| Formula | Space group | Functional | Remark | Result |
|---|---|---|---|---|
| Pb3GeSe4 | C2/m | LDA | doubtful: it includes the strain energy of another functional's geometry | energy relative to the Pm ordering -2.292 meV/atom |
| TiAl7 | Fm-3m, No. 225 | PBEsol | - | lowest optical-branch frequency at the BZ center (negative for an imaginary mode) 128.7 1/cm |